Computed values

Crystal, Space group, Functional, Remark, Result
HfAu2Zn8, Immm, r²SCAN, -, first-neighbor distance r(Zn–Zn) 2.57 Å; Au–Zn nearest-neighbor distance 2.67 Å; Hf–Zn nearest-neighbor distance 2.75 Å
Y2Ni2Si, Immm, r²SCAN, "metallic, and in good metals electrons carry most of the heat", carrier thermal conductivity at room temperature according to the Wiedemann–Franz law 17 W/m·K; B/G 2.57; speed of sound (longitudinal) 5.13 km/s; shear sound velocity 2.59 km/s; v_m 2.91 km/s; Debye temperature 332 K; lower limit of lattice thermal conductivity 0.84 W/m·K